DFT results

HSE06 gives interstitial C (Cᵢ) in monoclinic HfO₂ (spin magnetic moments of 0 and 1 μB in charge states 0 and -1, respectively, metastable in charge state 0) (remark: one charge is never the lowest (negative U)) a mass-weighted displacement ΔQ between charge states 0 and -1 of 3.32 amu^½ Å and a largest shift in atomic position between the relaxed 0 and -1 charge states of 0.42 Å.